First-principles data

rutile zinc fluoride
functional: r²SCAN
formation enthalpy: -2.59 eV/atom
experimental value: formation enthalpy -764.4 kJ/mol (298 K, fluorine bomb calorimetry)

CeRh3 (Pm-3m)
functional: BEEF-vdW
magnetic moment per atom: 0.00 μB per atom

chalcopyrite silver aluminum telluride
functional: BLYP
a-axis length: 6.555 Å
unit-cell edge length c: 12.446 Å
experimental value: a = 6.309, c = 11.85 Å (chalcopyrite, 298 K)

rhombohedral LiSn₂As₂ (R3̄m)
functional: r²SCAN0
cell volume per atom: 23.6 Å³/atom